Ta3SeS8 in P21/m was studied in vdW-DF-cx, where its cell volume per atom equals 18.2 Å³ per atom.

hafnium iodide (HfI₂) in P6₃/mmc, No. 194 was studied in r2SCAN+D4, where its cell volume per atom equals 30.5 Å³ per atom.